Calculated properties

PBEsol run on single Cu adatom on Al(111) with Co in a quarter of its top layer (remark: the adatom is partly embedded, or the surface buckles under it; probably depends on the cell's size; the clean slab's structure differs between functionals; the added element's arrangement is assumed) finished: exchange-reaction energy with a surface atom = 0.516 eV
r²SCAN+rVV10 run on isolated Ni adatom on Ir(100) (remark: functionals disagree on its spin) finished: exchange-reaction energy with a surface atom = 0.782 eV
r²SCAN+rVV10 run on a single Co adatom on Cu(100) with Ge in a quarter of its top layer (remark: the adatom is metastable, as it's lower once it enters or rearranges the surface; the added element's arrangement is assumed) finished: exchange-reaction energy with a surface atom = -0.582 eV